F atom transfer from adsorbed WO₂F₂ to the Si-terminated (112) surface of tetragonal WSi₂, leaving WO₂F*; rev-vdW-DF2 (remark: the barrier may be too low, as DFT didn't follow the whole path); transition-state W–F bond length for the bond being broken 2.58 Å; transition-state imaginary-mode wavenumber with immobile slab atoms, sign dropped 69 1/cm; net atomic Bader charges summed over the adsorbate in the transition state -2.24 e; ZPE correction to Ea,fwd -0.02 eV